Simulation summary

Within r²SCAN+rVV10, a shorted capacitor of polar (Pca21) Hf0.5Zr0.5O2 (111) between Ru(0001) electrodes (6 cation planes thick, ordered alloy, hcp Ru strained to fit the film, abrupt single-domain model, polarization counted from cubic fluorite, with Ta in place of the metal of the electrode's first plane at its top interface, polarized toward the top interface, at the interface that the polarization points away from) (remark: not checked against measurements; the film became distorted at an interface) is found to have an areal density of Hf(film)–Ru(electrode) contacts of 15.5 per nm², a length of the shortest contact between hafnium in the film and ruthenium in the electrode of 2.98 Å and a mean contact distance between the film's hafnium and the electrode's ruthenium atoms of 3.41 Å.